mono-F-terminated Si(100)-(2×1) (one F bonded to each dimer atom), etch step (*Si)SiF3 + *Ge-F → *Si + *Ge + SiF4(g) (SiF4 leaving, with a neighbour's F; once the site has reacted with 2 F2; Ge in place of one of the site's Si neighbours), cell area 1.18 nm² by r2SCAN+rVV10 => ZPE correction to Ea -0.02 eV, ΔE_ZPE for the reaction to the separated products -0.03 eV